Crystal, System, Method, Remark, Result
α-cristobalite SiO2(101) surface with 2.4 OSi(CH3)3 and 2.4 OH groups per nm², "surface C atom (bonded to 3 H, and to C of the adsorbate; 0.3 Å below the adsorbate-free surface's top heavy atom) beside reacted benzaldehyde (turned into C8H9O (with CH3 from the slab, on Si)), θ = 0.61 nm⁻²", PBEsol ΔSCF on r2SCAN+rVV10 geometries, "its lab check passed, but had no case like this; one of several forms of this termination; other products may be lower", C 1s XPS binding energy referred to the vacuum level of the surface before adsorption and calibrated to a single measured peak 289.41 eV
(2×2)-O_hcp/Ru(0001) at θ_O = 0.25, "C atom (in C8H10O2Ru; bonded to O and Ru, and to 3 Ru of the surface; one of 2 alike) of the adsorbed product of the step Ru(dmbd)(CO)3 → Ru(dmbd)(CO)2* + CO* (dmbd = 2,3-dimethylbutadiene), θ = 0.99 nm⁻²", r2SCAN ΔSCF on r2SCAN+rVV10 geometries, "its lab check passed, but had no case like this; the product may have lower forms", "C 1s binding energy (referenced to the Fermi level, calibrated to one measured line) 285.35 eV"